First-principles data

r²SCAN predicts that orthorhombic MnFe$_{14}$Zn in Cmmm has a N(E) within ~0.4 eV of E$_F$ of 0.749 states/eV per atom, a spin polarization P close to the Fermi level of -55.55 % and a maximum atom-resolved spin moment of 3.278 μB.
LDA predicts that tetragonal RbMnSe$_2$ in I$\bar{4}$m2 has a N(E) within ~0.4 eV of E$_F$ of 0.455 states/eV per atom, a spin polarization P close to the Fermi level of 98.37 % and a maximum atom-resolved spin moment of 4.053 μB.
r²SCAN predicts that a neutral zinc-on-scandium antisite defect in rhombohedral ScPt$_2$Zn$_2$Ga$_2$ in R$\bar{3}$m (28-atom host supercell) has a N(E) within ~0.4 eV of E$_F$ of 0.362 states/eV per atom.
HISS gives silver-site gold in cubic AgCu$_2$ in Fd$\bar{3}$m (site fraction 1/8) a N(E) within ~0.4 eV of E$_F$ of 0.225 states/eV per atom.
PBEsol predicts that CaMnRhP2 in I-4m2 has a N(E) within ~0.4 eV of E$_F$ of 0.513 states/eV per atom.
vdW-DF-C09 gives a neutral silicon-on-copper antisite defect in tetragonal ScRhCuSi$_2$ in I$\bar{4}$m2 (25-atom host supercell) a N(E) within ~0.4 eV of E$_F$ of 0.496 states/eV per atom.
PBEsol gives a neutral molybdenum vacancy in cubic SrMoF$_6$ in Fm$\bar{3}$m (32-atom host supercell) (remark: doubtful: the average over energy may be far from the value at the Fermi level itself, and can even change the other way) a N(E) within ~0.4 eV of E$_F$ of 0.508 states/eV per atom.
HSE06 predicts that platinum-site nickel in tetragonal MgPt$_2$Ga in P4/mmm (site fraction 1/16) has a N(E) within ~0.4 eV of E$_F$ of 0.200 states/eV per atom.